Formula, Symmetry, System, Method, Remark, Result
NiCuAl3, #156, -, DFT (PBE), -, density of states within about 0.4 eV of the Fermi level 0.213 states/eV per atom
IrNi3Ge2Si2, #6, -, r2SCAN meta-GGA, -, density of states within about 0.4 eV of the Fermi level 0.297 states/eV per atom
YTh3P7Cl, #1, dopants close together, DFT (PBEsol), "doubtful: the average over energy may be far from the value at the Fermi level itself, and can even change the other way", density of states within about 0.4 eV of the Fermi level 0.133 states/eV per atom
1T-TiS2, -, "neutral sulfur self-interstitial (S_i), biaxially strained by +1.5% in the (0001) plane, cell of 27 atoms", PBE+D3(BJ), -, density of states within about 0.4 eV of the Fermi level 0.191 states/eV per atom
Pt6GaSn, #123, -, DFT (PBE), -, density of states within about 0.4 eV of the Fermi level 0.454 states/eV per atom
AgAu7, #225, -, RPBE, -, density of states within about 0.4 eV of the Fermi level 0.290 states/eV per atom
HfTiVN3, #164, "substitutional zirconium impurity at the titanium site (Zr_Ti), 16.7% Zr doping", DFT (PBEsol), -, density of states within about 0.4 eV of the Fermi level 0.513 states/eV per atom
LuFe2, #227, "neutral hydrogen interstitial (H_i), 24 atoms per supercell", DFT (PBEsol), -, density of states within about 0.4 eV of the Fermi level 0.850 states/eV per atom; spin polarisation near the Fermi level -1.12 %; net spin moment of the cell 22.83 μB; largest spin moment on one atom 1.736 μB